Compound	Symmetry	Theory	Threshold energy for direct absorption of 1 per micrometer [eV]	Calculated offset of the absorption onset above the band gap [eV]	Threshold energy for direct absorption of 10 per micrometer [eV]	Direct-transition absorption coefficient α(589 nm) [per μm]	η_max of an ideal 0.5 μm thick solar cell (direct transitions only) [%]
Li8 O6 Po1	No. 148	r2SCAN shifted to the HSE06 gap + spin-orbit coupling	3.73	0.15	3.73	0.00	0.5
Cl6 Li1 Tl2 V1	No. 12	r2SCAN+U+rVV10 shifted to the HSE06 gap	3.09	0.25	4.15	0.00	0.9
Co1 O6 Pt1 Y2	No. 14	r2SCAN+U shifted to the HSE06 gap	3.84	0.40	4.10	0.00	0.3
Cl6 In2 La1 Na1	No. 146	r2SCAN+rVV10 shifted to the HSE06 gap	4.40	0.02	4.45	0.00	0.0
B1 Br1 N2 Sr2	No. 166	r2SCAN shifted to the HSE06 gap	5.06	1.52	5.45	0.00	0.0
C18H6F18N2	No. 2	r2SCAN+rVV10 shifted to the HSE06 gap	4.17	0.17	4.17	0.00	0.0
Y2AmF8	C2/m	r2SCAN shifted to the HSE06 gap	3.37	0.54	4.54	0.00	2.1
C14H14N2	P-1	r2SCAN+rVV10 shifted to the HSE06 gap	3.80	0.08	3.95	0.00	0.3
C11H13NO	No. 4	r2SCAN+rVV10 shifted to the HSE06 gap	4.31	0.12	4.32	0.00	0.0
TlInCl2	P4mm	r2SCAN+rVV10 shifted to the HSE06 gap	2.76	0.01	2.97	0.00	7.5
O6 Rh1 Sr3 Y1	No. 167	r2SCAN shifted to the HSE06 gap	4.19	0.11	4.41	0.00	0.0
Br2 I4 Rb2 Th1	No. 12	r2SCAN+rVV10 shifted to the HSE06 gap	4.23	0.24	4.36	0.00	0.0
Br4 Cs1	No. 14	r2SCAN+rVV10 shifted to the HSE06 gap	3.12	0.01	3.15	0.00	3.3
Al1 Cs2 N5 O15	No. 152	r2SCAN shifted to the HSE06 gap	5.75	0.69	6.52	0.00	0.0
C5H12N8O8	I-4	r2SCAN+rVV10 shifted to the HSE06 gap	5.32	0.18	5.32	0.00	0.0
La3 O6 Tl1	No. 36	r2SCAN shifted to the HSE06 gap	3.30	0.14	3.61	0.00	2.1